[SCAN] Ba2LaGaTeSe4 (Ima2): calculated bandgap = 1.48 eV
[HSE06+D3] GaAsHI (Pmn21): calculated bandgap = 2.39 eV
[HSE06] CaMgAu4O8 (I-4): calculated bandgap = 3.13 eV
[HSE06] ordered In0.2Al0.8As (P21): calculated bandgap = 2.24 eV
[HSE06] SrLaTiTaO4N2 (P21): calculated bandgap = 2.69 eV
[r2SCAN] Sc14Ni3Ga3 (P42/nmc): calculated bandgap = 0.00 eV
[HSE06] Ba4Zn4Sn19 (I-43m): calculated bandgap = 0.41 eV
[HSE06+D3] AgGa2AsP4 (I-42m): calculated bandgap = 1.46 eV